DFT results

Ho2Mn2Fe2Si2BC [C2/m, no. 12]
functional: r2SCAN
crystal density: 7.52 g/cc
energy above the lowest-energy combination of other phases: 84 meV per atom
total density of states (TDOS) at E_F: 0.34 per eV per atom

BaZrNbSe5 [P-1, no. 2]
functional: r2SCAN
crystal density: 5.46 g/cc
energy above the lowest-energy combination of other phases: 62 meV per atom
cohesive energy E_c: 4.88 eV/atom
total density of states (TDOS) at E_F: 0.20 per eV per atom

Mn2PtAl [Cmcm]
functional: r2SCAN
crystal density: 9.60 g/cc
energy above the lowest-energy combination of other phases: -3 meV per atom
cohesive energy E_c: 4.57 eV/atom
total density of states (TDOS) at E_F: 0.44 per eV per atom

TiCu3Si3 [Cmcm, no. 63]
functional: r2SCAN
crystal density: 5.93 g/cc
energy above the lowest-energy combination of other phases: 118 meV per atom
cohesive energy E_c: 4.50 eV/atom
total density of states (TDOS) at E_F: 0.23 per eV per atom

MoGa2B [P-3m1, no. 164]
functional: r2SCAN
crystal density: 7.23 g/cc
energy above the lowest-energy combination of other phases: 67 meV per atom
cohesive energy E_c: 4.59 eV/atom
total density of states (TDOS) at E_F: 0.28 per eV per atom

MnNb2N3 [P6_3/mmc, no. 194]
functional: r2SCAN
crystal density: 7.59 g/cc
energy above the lowest-energy combination of other phases: 14 meV per atom
cohesive energy E_c: 6.16 eV/atom
total density of states (TDOS) at E_F: 0.19 per eV per atom

Bi2SbSe5 [P2/c, no. 13]
functional: r2SCAN+rVV10
crystal density: 6.81 g/cc
energy above the lowest-energy combination of other phases: 22 meV per atom
cohesive energy E_c: 3.02 eV/atom
total density of states (TDOS) at E_F: 0.02 per eV per atom

GdZn3O4 [P21/m]
functional: r2SCAN
crystal density: 6.73 g/cc
energy above the lowest-energy combination of other phases: 81 meV per atom
cohesive energy E_c: 4.58 eV/atom
total density of states (TDOS) at E_F: 0.02 per eV per atom

Co3MoN4 [P-43m, no. 215]
functional: PBEsol
crystal density: 6.83 g/cc
energy above the lowest-energy combination of other phases: 81 meV per atom
total density of states (TDOS) at E_F: 0.93 per eV per atom

ZrTaMn3Ni [R3m, no. 160]
functional: r2SCAN
crystal density: 9.09 g/cc
energy above the lowest-energy combination of other phases: 61 meV per atom
cohesive energy E_c: 4.82 eV/atom
total density of states (TDOS) at E_F: 0.52 per eV per atom

Cu4O3(O2) [C2/c, no. 15]
functional: r2SCAN+U
crystal density: 6.07 g/cc
energy above the lowest-energy combination of other phases: 83 meV per atom

La2NbO4 [I4/m, no. 87]
functional: r2SCAN
crystal density: 6.10 g/cc
energy above the lowest-energy combination of other phases: 82 meV per atom
cohesive energy E_c: 6.88 eV/atom